{"compound": "(110) tetragonal WGeSi surface", "space_group": "I4mm", "system": "11.6-Å-thick slab", "method": "optB88-vdW", "density of states within about 0.2 eV of the Fermi level [states/eV per atom]": 0.613}
{"compound": "NiAuSn2", "space_group": "P-3m1", "system": "(11-20) surface, 6.3 Å film", "method": "PBE", "density of states within about 0.2 eV of the Fermi level [states/eV per atom]": 0.585}
{"compound": "ZrOs2", "space_group": "P63/mmc", "system": "(10-10) surface, 13.4 Å film", "method": "vdW-DF2", "density of states within about 0.2 eV of the Fermi level [states/eV per atom]": 1.146}
{"compound": "(010) costibite cobalt antimony sulfide surface", "space_group": "Pmn2₁", "system": "9.6-Å-thick slab", "method": "PBE", "remark": "doubtful", "density of states within about 0.2 eV of the Fermi level [states/eV per atom]": 0.358}
{"compound": "(112̄0) trigonal CoCu₂ surface", "space_group": "P3̄m1", "system": "6.2-Å-thick slab", "method": "PW91", "density of states within about 0.2 eV of the Fermi level [states/eV per atom]": 0.879, "spin polarisation near the Fermi level [%]": -62.98, "largest spin moment on one atom [μB]": 1.717}
{"compound": "InAl2N2As", "space_group": "P3m1", "system": "(11-20) surface, 8.7 Å film", "method": "LDA", "density of states within about 0.2 eV of the Fermi level [states/eV per atom]": 0.065}
{"compound": "nickel germanide", "system": "film with its surfaces parallel to the (001) planes, approximately 12 Å thick, with Al on the outermost Ge sites", "method": "LDA", "density of states within about 0.2 eV of the Fermi level [states/eV per atom]": 0.325}
{"compound": "(0001) hexagonal close-packed lithium surface", "system": "10.0-Å-thick slab", "method": "revPBE", "density of states within about 0.2 eV of the Fermi level [states/eV per atom]": 0.484}
{"compound": "monoclinic ScNbSe₄", "space_group": "P2/m", "system": "nanosheet, layer count 2", "method": "LDA", "density of states within about 0.2 eV of the Fermi level [states/eV per atom]": 0.181}
{"compound": "Hf4PtCd", "system": "(100) film, about 12 Å thick ({001} on the underlying tetragonal axes), with Ta for the outermost Hf", "method": "PW91", "density of states within about 0.2 eV of the Fermi level [states/eV per atom]": 1.221}
{"compound": "(110) L10 AuCu surface", "system": "4.0-Å-thick slab", "method": "r2SCAN", "density of states within about 0.2 eV of the Fermi level [states/eV per atom]": 0.306}
{"compound": "(311) niobium surface", "system": "5.0-Å-thick slab", "method": "PBEsol", "density of states within about 0.2 eV of the Fermi level [states/eV per atom]": 1.323}
{"compound": "NbW2", "space_group": "Fmmm", "method": "LDA", "density of states within about 0.2 eV of the Fermi level [states/eV per atom]": 0.463, "mean Fermi velocity [10⁵ m/s]": 7.859}
{"compound": "L11 PtPd", "method": "PBEsol", "density of states within about 0.2 eV of the Fermi level [states/eV per atom]": 1.837, "mean Fermi velocity [10⁵ m/s]": 3.490}
{"compound": "(111) cubic PdAl₂ surface", "space_group": "Fm3̄m", "system": "6.9-Å-thick slab", "method": "PBE", "density of states within about 0.2 eV of the Fermi level [states/eV per atom]": 0.464}
{"compound": "hexagonal TaMoCN", "space_group": "P6̄m2", "method": "LDA", "density of states within about 0.2 eV of the Fermi level [states/eV per atom]": 0.483, "mean Fermi velocity [10⁵ m/s]": 4.956}